{"compound": "am-InGaZnO₄", "system": "O atom (neighbours Ga at 1.79 Å (which has 3 O), Zn at 1.93 Å (5 O), Zn at 2.06 Å (6 O); 2.81 Å from the defect) at an O vacancy (charge +1; the missing O was bonded to 1 In, 1 Ga and 2 Zn; nearest metals Ga at 1.9 Å, Zn at 2.2 Å, Zn at 2.3 Å, In at 2.4 Å and Zn at 3.3 Å)", "method": "HSE06 on r2SCAN geometries", "remark": "not checked against measurements; a learned potential made the glass; it may ionize in a larger cell; this form is never the stable one in HSE06", "isotropic ¹⁷O hyperfine constant a_iso [MHz]": -41.6, "principal ¹⁷O hyperfine coupling constant of smallest magnitude [MHz]": -31.9, "intermediate-magnitude principal value of the ¹⁷O hyperfine tensor [MHz]": -32.4, "¹⁷O hyperfine coupling A_zz (largest-magnitude principal value) [MHz]": -60.6}